Computed values

* a-HfO₂ (6.7 F/nm²), F atom (bonded to Hf of the surface) of reacted HF (split into F (on Hf) and H (on O)), at a coverage of 0.84/nm²: r2SCAN+rVV10 (remark: one small patch, and a learned potential made the glass; the surface is metastable, as it has a lower form; other products may be lower) fluorine–hafnium bond distance to the surface 1.93 Å, vertical distance above the highest heavy atom of the adsorbate-free surface -1.5 Å
* zircon-type HfSiO₄, V_O-F_O, defect charge +3, C1 point symmetry: RPBE at r2SCAN's lattice length of the shortest F–Hf bond at the defect center 2.087 Å